Formula  Case  Method  Remark  Result
OH-terminated α-cristobalite SiO₂(101), 4.9 single SiOH/nm²  reaction O-H* + Mn(iPr-amd)2 → O-Mn(iPr-amd)* + HiPr-amd (first ligand exchange; iPr-amd = N,N'-diisopropylacetamidinato), lateral cell area of 1.63 nm²  RPBE//r2SCAN+rVV10  r2SCAN+rVV10 missed its lab check on barriers; a lower path may exist; a second program differs on some of this step's energies  activation barrier from the adsorbed state 0.65 eV; transition-state energy relative to the separated reactants 1.28 eV; backward barrier from the adsorbed products 0.49 eV; overall energy barrier including desorption (largest rise from any state to a later one) 1.28 eV
β-Si3N4(0001) with 6.0 Si-H and 6.0 NH per nm²  etch step (*N)2(*NH)SiH + HF(g) → (*N)2SiHF···*NH2 (HF adding across the Si-N back bond (to *NH)), 1.50 nm² cell  rev-vdW-DF2//r2SCAN+rVV10  r2SCAN+rVV10 missed its lab check on barriers  energy barrier from the adsorbed reactants to the transition state 1.02 eV; transition-state energy relative to the separated reactants 0.55 eV; reverse activation barrier 0.51 eV